When an O atom (in C3H9O5Si; bonded to O and C) of the adsorbed product of the step O-SiMe(OMe)2* + O3 → O-Si(OMe)2(OOOMe)* (earlier: SiMe(OMe)3 binds at O-H and loses OMe as MeOH) on α-cristobalite SiO2(101) with 4.9 Q³ silanols/nm² (coverage 0.61 per nm²) is calculated with r²SCAN ΔSCF on r²SCAN+rVV10 geometries (remark: not checked against measurements; the product may have lower forms), the initial-state part of the O 1s shift (relative to O bonded to O in gaseous O3) is -0.45 eV.